Computed values

compound, symmetry, functional, calculated minimum vertical band gap [eV]
HfW2O8, P-3m1, HSE06+D3, 5.327